First-principles data

PBE run on tetragonal SrC2 (No. 139), uniaxially strained by -3% along [110] finished: strain averaged over the two transverse directions = 0.438 %